KAs4O6I (P6/mmm), +0.5% biaxial strain in the (0001) plane; PET-OMat-S (machine-learned potential); E_strained − E_unstrained 0.507 meV/atom; average in-plane normal stress (+ tensile, − compressive) 0.811 GPa
CoAl3 (#221); SevenNet-l3i5 (machine-learned potential); lowest zone-center optical phonon frequency (negative if imaginary) 142.7 1/cm
EuSr3Ti4O12 (#123); PBE+U; formation energy per atom -3.55 eV atom⁻¹
Ag4AlVO6 (F222), +3% uniaxial strain along [010]; GGA-PBE; largest V–ligand distance in the first coordination shell 2.025 angstrom; mean ε_trans -0.742 %